First-principles data

When mercury cadmium selenide (HgCd2Se3) (space group Cc, No. 9) is calculated with HSE, the calculated E_g^dir is 0.93 eV.

We ran r²SCAN on KAg4In8 (space group I4/mmm) and found that its formation energy from the elements is -0.1 eV/atom.

When zirconium carbide (Zr8C5) (space group R-3m, No. 166) is calculated with r²SCAN, the formation energy from the elements is -0.8 eV/atom.

When barium niobium oxide (Ba4Nb2O9) (space group P6_3/m, No. 176) is calculated with HSE, the formation energy from the elements is -3.0 eV/atom.

We ran r²SCAN on the (401) face of Sr-Al compound Sr5Al6 (space group C2/m, No. 12) and found that its E_surf is 0.6 J/m2.

When scheelite-type LuVO4 (space group I4_1/a, No. 88) is calculated with TASK, the calculated direct–fundamental bandgap difference (TASK) is 0.00 eV.

We ran rev-vdW-DF2 on (NO2)SbF6 (space group Cmmm, No. 65) and found that its calculated E_gap is 3.4 eV.

When MgCrP2O7 (space group C2, No. 5) is calculated with HSE, the ε_∞ is 2.80, the frequency of the lowest Γ-point optical mode is 75 cm⁻¹ and the highest zone-centre vibrational frequency including the LO shift is 1270 cm⁻¹.

We ran r²SCAN with independent particles and HSE06's gap, at long wavelengths on cadmium ruthenium oxide (Cd3Ru2O9) (space group P-1, No. 2) and found that its independent-particle birefringence Δn in the long-wavelength limit is 0.423 and its static refractive index in the independent-particle approximation is 2.72.

When inverse trirutile Cr2WO6 (space group P4_2/mnm, No. 136) is calculated with r²SCANh, the formation energy from the elements is -2.4 eV/atom.

When the Y-Cd-Pb compound Y2CdPb3 (space group Cmmm, No. 65) is calculated with r²SCAN, the V/N is 27 Å³/atom.

We ran r²SCAN+U on samarium manganese aluminum oxide (SmMnAlO5) (space group Pbam, No. 55) (remark: 4f moments left out) and found that its net spin moment is 0.0 μ_B/atom.